Computed values

r²SCAN gives Ba₂PtTiO₆ (No. 225) a shear modulus of 99 GPa and a modulus of elasticity in tension of 251 GPa. r²SCAN predicts that samarium disulfide (No. 12) has a shear modulus of 29 GPa and a modulus of elasticity in tension of 77 GPa. r²SCAN predicts that SmTaO4 (P2/c) has a shear modulus of 75 GPa and a modulus of elasticity in tension of 195 GPa. r²SCAN predicts that K₂CuVSe₂S₂ (No. 43) has a shear modulus of 8 GPa and a modulus of elasticity in tension of 22 GPa.